Simulation summary

compound; space group; system; method; remark; result
dried amorphous SiO2, with strained, exposed Si and 1.4 free OH per nm²; -; Zr atom (bonded to 4 Cl, and to O of the surface) of intact adsorbed ZrCl4, coverage 0.69 per nm²; r²SCAN+rVV10; "one small patch, and a learned potential made the glass; the surface is metastable, as it has a lower form; at best metastable, as a reacted form is lower"; "minimum bond distance r_min(Zr–Cl) 2.34 Å; max. Zr-Cl bond distance 2.39 Å; bond length between adsorbate Zr and surface O 2.35 Å; height above the topmost non-hydrogen atom of the adsorbate-free surface 0.6 Å"
Al(acac)* → Al* + acac* on the Rh(111) surface; -; acac: acetylacetonate; r²SCAN+rVV10//rev-vdW-DF2; "the same calculation in rev-vdW-DF2 missed its lab check; the slab's lower magnetic state isn't used"; forward activation barrier from the adsorbed reactant 1.63 eV
InGaZnO₄ (amorphous, low density, 4.75 g/cm³); -; "O atom (bonded to 2 Ga and 1 Zn; 2.76 Å from the defect) at interstitial H (charge -1; as H on metal; nearest metals In at 1.8 Å, Ga at 3.0 Å, Ga at 3.0 Å, In at 3.0 Å and Zn at 3.1 Å)"; HSE06 on r²SCAN geometries; "such values missed their lab check; a learned potential made the glass; usually not the lowest form at this charge"; nuclear quadrupole coupling constant C_Q of ¹⁷O 5.38 MHz
Cl-covered Si(100) at 13.5 Cl atoms/nm², starting from the clean p(2×2) buckled-dimer surface; -; 1.18 nm² cell; HSE06//r²SCAN+rVV10; "a rebuilt layer, which a real surface needn't reach; r2SCAN+rVV10 missed its lab check on level shifts"; "E_VBM − E_vac of the slab -6.69 eV; lowest empty electronic level of the slab, measured from vacuum -4.67 eV"
gallium arsenide GaAs; F-43m, cubic; under a constant hydrostatic tension of 2 GPa, in shear on (111) along [11-2], other stresses relaxed, stress and strain counted from the hydrostatic state; HSE06 on r²SCAN geometries; "not checked against measurements; a rough estimate, from a coarse k-mesh; another distortion may set in much earlier"; theoretical strength in shear τth (estimated at the strain of the r²SCAN stress peak) 6.71 GPa
Ru (0001), bare; -; "reaction RuO4 → RuO3* + O* at a full inhibitor layer of trimethylamine (bound by NMe3 → C3H8N* + ½ H2; 3.2 per nm²), less one molecule per cell,, 1.57 nm² cell"; r²SCAN+rVV10; not checked against measurements; adsorbed-product state energy with respect to the isolated reactants -5.48 eV
gaseous As(NH2)2; -; name: diamidoarsenic; ωB97M-V//ωB97X-D3(BJ); -; "As 4p character of the excess-electron orbital in the relaxed anion 95 %; √⟨r²⟩ of the excess-electron orbital at the anion's equilibrium structure 1.8 Å"
binding of F⁻ to [Cd(H₂O)₇]²⁺ in water to give [CdF(H₂O)₅]⁺ and 2 H₂O; -; -; ωB97M-V/SMD//B3LYP-D4 with 12 explicit outer waters plus a DLPNO-CCSD(T) correction found without them; "the same calculation in ωB97M-V/SMD missed its lab check; the method's mean absolute error on like measurements is 2.3 log units"; binding constant expressed as log10 K at 25 °C 3.8
N(CH3)2 adsorbed on Al/Rh-terminated RhAl(110); -; -; RPBE//rev-vdW-DF2; the same calculation in rev-vdW-DF2 missed its lab check; formation energy E_f with respect to gaseous CH₄, NH₃ and H₂ 2.56 eV
gaseous AlBr3(SMe2)⁻; -; doublet, in loosely held pieces, anion of: tribromo(dimethyl sulfide)aluminium; ωB97X-D3(BJ); -; "Hirshfeld charge q(Al) 0.27 e; minimum Hirshfeld atomic charge q(Br) -0.31 e; highest Hirshfeld charge on any Br atom -0.30 e; Hirshfeld spin on Al 0.00; integrated spin density on each Br atom (Hirshfeld partitioning) 0.00"
a free-standing (110) film of 2 cation layers cut from tetragonal (P42/nmc) Hf0.5Zr0.5O2; -; indexed on a 3.6 × 3.6 × 5.2 Å cell, Hf and Zr in alternate planes, with 2 H2O taken up on each face per 26 Å² cell; HSE06 on r²SCAN+rVV10 geometries; "this method missed its lab check; sensitive to the arrangement of H; the k-mesh can miss a band edge"; ionisation potential from the bulk valence band maximum averaged over the two faces 6.59 eV
2H-MoS₂; P6₃/mmc, hexagonal; Nb incorporated on the Mo sublattice; DFT-HSE06; this method missed its lab check; "highest stable charge q 0.00 e; lowest stable charge state -1 e"
splitting of Ti(C₂H₄)I₃* into TiI₃* and C₂H₄* on the Al₃Ti(110) surface with aluminum as the outermost layer; -; -; rev-vdW-DF2; this method puts whole depositions too far uphill; reaction energy at infinite separation of the adsorbed species 0.24 eV
m-HfO₂; -; As incorporated on the Hf sublattice, net spin 1 μB at charge -4 and 0 μB at charge -5; HISS; "it has rearranged away from the named sites; one charge is never the lowest (negative U); an unsure charge correction; the host also self-traps holes; such values missed their lab check"; "vertical photoluminescence energy for hole capture at charge -5 4.35 eV; vertical photoionization energy for hole emission from charge state -4 6.20 eV"
(100)-oriented surface of orthorhombic Pca21 ZrO₂; -; polar axis c, bare, lowest termination found; r²SCAN+rVV10; not checked against measurements; surface energy 1.77 J/m²
Mo(111) with one top-layer Mo atom replaced by Si; -; -; rev-vdW-DF2; this method missed its lab check on pure metals; "reaction energy ΔE for host + Si(s) → Si-substituted host + Mo(s) -1.63 eV; solute segregation energy (zero at the corresponding site 5.2 Å deep, negative where this site is more stable) -1.54 eV"